According to r²SCAN, Ti5TaCo4 (P4/mmm, tetragonal) has a formation energy of -0.3 eV per atom.

At the r2SCAN+rVV10 level, SrPuH2Cl8 (C2/m, monoclinic) shows a formation energy of -1.8 eV per atom.

According to r²SCAN, Y2Sn (Pnma, orthorhombic) has a formation energy of -0.7 eV per atom.

At the r2SCAN+rVV10 level, Rb6SbO5Cl (F-43m) shows a formation energy of -1.6 eV per atom.

According to r2SCAN+U, HgNiGe2O6 (C2/c) has a formation energy of -1.5 eV per atom.

According to r²SCAN, La2Ni2Ge2C (C2/m, monoclinic) has a formation energy of -0.6 eV per atom.

According to r2SCAN+rVV10, NaBaAs (P-62m) has a formation energy of -1.1 eV per atom.

According to r²SCAN, Sc2MgAu4In (R-3m, rhombohedral) has a formation energy of -0.7 eV per atom.

According to r2SCAN+rVV10, Rb2LiRhBr6 (P-3m1, trigonal) has a formation energy of -1.4 eV per atom.

According to r2SCAN+rVV10, RbCaErBr6 (P-31c, trigonal) has a formation energy of -2.2 eV per atom.

According to r²SCAN, NpN2 (Fm-3m, cubic) has a formation energy of -1.1 eV per atom.

According to r²SCAN, Zr6BP2 (P-62m) has a formation energy of -1.0 eV per atom.

At the r2SCAN+rVV10 level, MgInGaSe4 (I-4, tetragonal) shows a formation energy of -0.9 eV per atom.

According to r²SCAN, RaCdF4 (Cmc21) has a formation energy of -3.3 eV per atom.

According to r²SCAN, BaCo2P2 (P3_221, trigonal) has a formation energy of -0.6 eV per atom.

According to r²SCAN, Ba2SiO2S2 (P21/m) has a formation energy of -2.6 eV per atom.